Computed values

With HSE06-D3(BJ)//r2SCAN+rVV10, we obtain for the reaction RuO4 → RuO4 (which only trades O with the surface, and is left with no bond to it) on amorphous SiO2 slab bearing 4.1 surface Si-CH3 groups per nm² (1.45 nm² cell) (remark: r2SCAN+rVV10 missed its lab check on barriers; a lower path may exist; may include the release of crowding strain; one patch of a glass that a learned potential made; the saddle may be that of another motion; the slab may have a lower form) a TS energy relative to separated reactants of 2.06 eV.